Calculated properties

## tetragonal AlMo4V5 (P4/mmm, No. 123)
DFT (r2SCAN) results
maximum on-site magnetic moment: 0.83 μ_B
magnetization: 0.00 T
unsigned degree of spin polarisation at E_F: 0.00 %
lowest energy among non-FM spin configurations, referenced to FM: -13 meV per magnetic atom

## cubic AuLi2Ge (F-43m, No. 216)
DFT (r2SCAN) results
magnetic moment: 0.00 μ_B/atom